Calculated properties

r2SCAN+rVV10 run on S2Sb2Te (space group #160) finished: energy of the cheapest swap of two unlike atoms = 0.86 eV
r2SCAN+rVV10 run on AsIn3P2 (space group #9) finished: energy of the cheapest swap of two unlike atoms = 3.18 eV